First-principles data

With r2SCAN+rVV10, we obtain for triclinic Rb₁₀MnGa₃Al₆O₂₀(OH)₄ [P1] a volume of 14.9 Å³ per atom.
With hybrid DFT (HSE06), we obtain for orthorhombic Al₂SeO₆ [P2₁2₁2] an energy of formation of -1.95 eV per atom.
With DFT (r2SCAN), we obtain for tetragonal TiTa₃C [P4/nmm] an energy of formation of -0.34 eV per atom.
With r2SCAN+rVV10, we obtain for trigonal CuAsTeSe [P3m1] a density of 6.20 g/cm³, an energy above competing phases of 96 meV/atom and a cohesive energy of 3.12 eV/atom.
Calculations on monoclinic LaPd₆Si₃ [P2₁/m] with DFT (r2SCAN) yield a volume of 16.3 Å³ per atom.
Calculations on SrRh2Se4 [R-3m] with DFT (r2SCAN) yield a computed band gap of 0.42 eV.
With DFT-PBEsol, we obtain for tetragonal Dy₂ScGe₂ [P4/mbm] (compare: mixture) (remark: 4f moments left out) a largest moment on an atom in PBEsol of 0.00 μB.
With DFT (r2SCAN), we obtain for orthorhombic CrGa [Pnma] a density of 6.91 g/cm³, an energy above competing phases of 77 meV/atom, a cohesive energy of 3.21 eV/atom and a states at Fermi level of 0.44 per eV per atom.
Calculations on triclinic MnAl₂Sn [P1] with DFT (r2SCAN) yield an energy of formation of -0.14 eV per atom.
Calculations on antifluorite Sr₂Si with diffusion Monte Carlo on cohesion (with LDA's fixed nodes, against r2SCAN) yield a correction by diffusion Monte Carlo to the cohesive energy of -0.19 eV per atom.
With r2SCAN+rVV10, we obtain for orthorhombic NiSe₂ [Pnma] a largest atomic moment of 0.69 μB, a magnetisation of 0.00 T, a size of the spin polarisation at Fermi level of 0.00 % and a lead of parallel spins over the best other order of -23 meV per magnetic atom.
Calculations on rhombohedral MnNi₃Al₄ [R3̄m] (double counting: fixed, bands: pbesol, kelvin: 600) with PBEsol+DMFT at 600 K with a fixed double counting, paramagnetic yield a paramagnet's gap by DMFT of 0.0 eV, a paramagnet's largest lasting local moment along one axis by DMFT of 3.47 μB and a largest instantaneous local moment along one axis by DMFT of 3.64 μB.
Calculations on rhombohedral Mo₃GaC₂ [R3̄m] with DFT (r2SCAN) yield a volume of 12.4 Å³ per atom.
With r2SCAN fit to orders, we obtain for rhombohedral MgFe₂O₄ [R3̄m] (transition: Néel) a Curie-Weiss temperature by the fit to orders of -1657 K.
Calculations on NbO2F [R3m] with a fit to the RPA's screening (on r2SCAN's bands) yield an inverse range of the screening of 1.19 Å⁻¹.
Calculations on Mg2MnWN4 [Pmn21] with DFT (r2SCAN) yield a largest atomic moment of 3.88 μB, a magnetisation of 0.00 T and a lead of parallel spins over the best other order of -56 meV per magnetic atom.